| compound | case | functional | remark | Et − Ev (+1/0), In₀.₅Ga₀.₅As [eV] | Et − Ev (+1/-1), In₀.₅Ga₀.₅As [eV] | Et − Ev (0/-1), In₀.₅Ga₀.₅As [eV] |
|---|---|---|---|---|---|---|
| As dangling bond (backed by one As, one Ga and one In) with added O near the interface of Al₂O₃ on As-terminated In₀.₅Ga₀.₅As(001) | 0.9 Å into the In0.5Ga0.5As from interface 1, the upper As-terminated (001) face of In0.5Ga0.5As against Al2O3 | TASK | one site in one model; one charge is only metastable; a lower structure may be missing; the passivant also bonds to other atoms; the same calculation in HSE06 missed its lab check | -0.33 | -0.80 | -1.26 |